Computed values

| formula | symmetry | theory | computed band gap with SOC [eV] |
|---|---|---|---|
| orthorhombic Sr3Pd4Bi4 | Immm, No. 71 | r2SCAN+rVV10 | 0.00 |
| rhombohedral Y9AlSi3S21 | R3, No. 146 | HSE | 3.11 |
| tetragonal Hf5Zr2Co2Pd | P4/mbm, No. 127 | r²SCAN | 0.00 |
| tetragonal Y2Pt4AgAl3 | P-4m2, No. 115 | r²SCAN | 0.00 |
| rhombohedral Na4CaU3N8 | R-3m, No. 166 | r²SCAN | 1.14 |
| orthorhombic Ba3Au | Cmcm, No. 63 | r2SCAN+rVV10 | 0.00 |
| monoclinic YTe2 | C2/m, No. 12 | HSE | 0.00 |
| IrCuSn2 | P-3m1 | r²SCAN | 0.00 |
| orthorhombic Fe3RhIr2 | Cmmm, No. 65 | r²SCAN | 0.00 |
| orthorhombic HgGeS | Pmmn, No. 59 | HSE | 0.00 |
| tetragonal Ba2SnBi4 | I4/mmm, No. 139 | r2SCAN+rVV10 | 0.00 |
| tetragonal Li4LaBi2 | P42/mnm, No. 136 | r²SCAN | 0.00 |
| tetragonal Pt4InP | P4/mmm, No. 123 | r²SCAN | 0.00 |
| NiPtCrO6 | P-31c | r2SCAN+U | 0.00 |
| hexagonal Sc3PdAuIn3 | P-6, No. 174 | r²SCAN | 0.00 |
| Sc4C2TeS | P-6m2 | r²SCAN | 0.00 |